First-principles data

PET-OMat-S (machine-learned potential) predicts that Zr2HfBa3P6 (space group C2/m, No. 12) has a formation enthalpy of -1.13 eV per atom.

optB86b-vdW gives Cd3PbSe4 (space group Cm, No. 8) (remark: doubtful: it includes the strain energy of another functional's geometry) a formation enthalpy of -0.48 eV per atom.

r²SCAN+SOC gives AlGa2PtLa (space group Imm2, No. 44) (remark: doubtful: it includes the strain energy of another functional's geometry) a formation enthalpy of -0.94 eV per atom.

MACE-MPA-0 (machine-learned potential) predicts that YLaO3 (space group Pmn2_1, No. 31) has a formation enthalpy of -3.53 eV per atom.

SevenNet-l3i5 (machine-learned potential) predicts that Mn2Pt5NiLa4Si8 (space group Fmm2, No. 42) has a formation enthalpy of -0.97 eV per atom.

r2SCAN gives Co2PtNi8 (space group C2/m) a formation enthalpy of -0.03 eV per atom.

optB88-vdW gives Zn4PtLa5 (space group P4/mmm, No. 123) (remark: doubtful: it includes the strain energy of another functional's geometry) a formation enthalpy of -0.51 eV per atom.

HSE06 predicts that FeSN (space group Pmn2_1, No. 31) has a formation enthalpy of 0.07 eV per atom.

r2SCAN gives Zn2CaRb2SeS3 (space group Cm, No. 8) a formation enthalpy of -1.46 eV per atom.

PET-MAD-S 1.6 (machine-learned potential) predicts that AlGa2Sc4BN8 (space group P1, No. 1) has a formation enthalpy of -1.29 eV per atom.

HSE06 predicts that Zr2O (space group Pnnm, No. 58) (remark: doubtful: it includes the strain energy of another functional's geometry) has a formation enthalpy of -1.89 eV per atom.

HSE06 gives Al2CoRh (space group Fm-3m, No. 225) (remark: doubtful: it includes the strain energy of another functional's geometry) a formation enthalpy of -0.88 eV per atom.